First-principles data

monoclinic Ag2CO3, at 4 GPa by PET-OMAD-S (machine-learned potential) (remark: without LO-TO splitting) -> highest zone-center phonon 1499 cm-1
CdPd2Cu in Fm-3m, on the lattice of ZnPd2Cu by DFT-LDA -> density of states within about 0.2 eV of the Fermi level 0.199 states/eV per atom, mean Fermi velocity 9.115 10⁵ m/s
In3NAs2 in P3m1, +2% (10-10) biaxial strain, out-of-plane dimension fixed by DFT-LDA -> density of states within about 0.2 eV of the Fermi level 0.142 states/eV per atom, energy relative to the unstrained cell 9.361 meV/atom, mean in-plane stress, positive in tension 3.085 GPa
KSeO2Br in P21/m by DFT-LDA -> calculated band gap 1.60 eV